When an O atom (neighbours Zn at 1.95 Å (which has 3 O), Zn at 1.95 Å (4 O), In at 2.08 Å (5 O); 3.38 Å from the defect) at an O vacancy (charge 0; the missing O was bonded to 1 In, 1 Ga and 2 Zn; nearest metals In at 1.9 Å, Zn at 2.0 Å, Zn at 2.2 Å, Ga at 2.3 Å and Zn at 3.6 Å) in underdense amorphous InGaZnO4 of density 5.53 g/cm³ is calculated with HSE06 ΔSCF on r2SCAN geometries (remark: not checked against measurements; a learned potential made the glass), the O 1s core-level binding energy shift relative to the O average in the defect-free film is -0.98 eV.